DFT results

otherwise H-saturated Si(001)(2×1), reaction H* + Cl* → HCl(g) (recombinative desorption) at neighbouring atoms of two dimers in one row (Si-H and Ge-Cl), 2.36 nm² cell
functional: HSE06-D3(BJ)//r2SCAN+rVV10 with a ωB97M-V cluster correction
remark: r2SCAN+rVV10 missed its lab check on barriers; a lower path may exist; the saddle may be that of another motion
ΔE‡: 2.75 eV
E_b,rev referenced to the adsorbed products: 0.01 eV

clean Si(001)-2×1 at an in-plane strain of +1.5%, reaction SiH3CH3(g) → SiH2CH3* + H* (dissociative adsorption) at the two atoms of one dimer (bare Si and bare Si), 2.44 nm² cell
functional: RPBE//r2SCAN+rVV10
remark: r2SCAN+rVV10 missed its lab check on barriers
E_a (relative to the adsorbed state): 0.28 eV
E_TS relative to separated reactants: 0.20 eV
backward reaction barrier: 1.91 eV

amorphous SiO2 with a surface OH density of 4.1 nm⁻², etch step (*O)2SiF2 + CF2(g) → (*O)SiF2-CF2-*O (CF2 inserting into the Si-O back bond; once the site has reacted with 1 HF), at a site with one Si that starts bonded to F at 1.57, F at 1.58, O at 1.59 and O at 1.61 Å, whose 1.61 Å bond breaks, 1.45 nm² cell
functional: HSE06-D3(BJ)//r2SCAN+rVV10
remark: r2SCAN+rVV10 missed its lab check on barriers; one patch of a glass that a learned potential made; one site of one small amorphous model; the surface is metastable, as it has a lower form
forward barrier from the adsorbed state: 0.65 eV
TS energy relative to isolated reactants: 0.29 eV
ΔE‡_rev: 1.26 eV

amorphous Si3N4 with surface densities of 4.3 NH2 and 4.3 NH per nm², reaction C4H7O2* + H* → nPrCOOH at a full inhibitor layer of butanoic acid (bound by nPrCOOH + NH2* → C4H7O2* + NH3; 4.3 per nm²), 1.16 nm² cell
functional: r2SCAN+rVV10
remark: this method missed its lab check on layers' densities and losses; a higher saddle may lie on the way; its edge-sharing tetrahedra may be unusually reactive; one patch of a glass that a learned potential made; the slab has a lower form
energy barrier to reaction: 2.77 eV